Simulation summary

gaseous Ge(SH)3, name: tris(sulfanyl)germanium / binary-encounter-Bethe (BEB) theory on Hartree-Fock orbitals with an ωB97M-V threshold (remark: this method missed its lab check) / peak total electron-impact ionization cross section: 15.2 Å²
gaseous SiMe3(NEtMe), name: (ethylmethylamino)trimethylsilane / binary-encounter-Bethe (BEB) theory on G0W0 levels//ωB97X-D3(BJ) (remark: this method missed its lab check) / peak total electron-impact ionization cross section: 24.7 Å²
gaseous PCl2(OiPr), name: dichloro(isopropoxy)phosphine / binary-encounter-Bethe (BEB) theory on G0W0 levels//ωB97X-D3(BJ) (remark: this method missed its lab check) / peak total electron-impact ionization cross section: 20.0 Å²
gaseous OPh, name: phenoxyl radical / binary-encounter-Bethe (BEB) theory on G0W0 levels//ωB97X-D3(BJ) (remark: this method missed its lab check) / peak total electron-impact ionization cross section: 14.7 Å²
gaseous SnMeBr, name: bromo(methyl)tin / binary-encounter-Bethe (BEB) theory on Hartree-Fock orbitals with an ωB97M-V threshold (remark: this method missed its lab check) / peak total electron-impact ionization cross section: 11.6 Å²
gaseous AlH(OiPr), name: hydrido(isopropoxo)aluminium / binary-encounter-Bethe (BEB) theory on Hartree-Fock orbitals with an ωB97M-V threshold (remark: this method missed its lab check) / peak total electron-impact ionization cross section: 12.8 Å²
gaseous SeOF4, name: tetrafluorooxoselenium / binary-encounter-Bethe (BEB) theory on G0W0 levels//ωB97X-D3(BJ) (remark: this method missed its lab check) / peak total electron-impact ionization cross section: 8.79 Å²
gaseous YCl2(NiPr2), name: dichloro(diisopropylamido)yttrium / binary-encounter-Bethe (BEB) theory on G0W0 levels//ωB97X-D3(BJ) (remark: not checked against measurements) / peak total electron-impact ionization cross section: 31.2 Å² / electron energy at the peak of the ionization cross section: 71 eV